Computed values

Calculations on Si3Ge2Sn (Imm2, No. 44) (-0.8% [100] uniaxial strain) with PBEsol yield a longest distance from Si to its first shell of neighbours of 2.552 Å and a mean transverse strain of 0.172 %.
With PBE, we obtain for PtPdSi2 (Pmc21, No. 26) a longest distance from Si to its first shell of neighbours of 2.845 Å.
Calculations on ordered PdGe0.5Si0.5 (Pmc21, No. 26) ((001)-plane biaxial strain: +1.5%) with PBEsol yield a longest distance from Si to its first shell of neighbours of 2.863 Å and a strain normal to the (001) plane of -1.298 %.
Calculations on Ti3PtSi4 (Pm, No. 6) ((001)-plane biaxial strain: +2%) with PBEsol yield a longest distance from Si to its first shell of neighbours of 2.749 Å and a strain normal to the (001) plane of -2.687 %.